First-principles data

Formula & Case & Method & Remark & Segregation energy at the most stable site, relative to the most stable site in bulk Cu (negative = bound) [eV] \\
\hline
O at the interface of a Σ13 (510)[001] symmetric tilt bicrystal of fcc Cu & solute coverage 1.02 atoms/nm² & RPBE & the same calculation in r2SCAN missed its lab check & -1.13 \\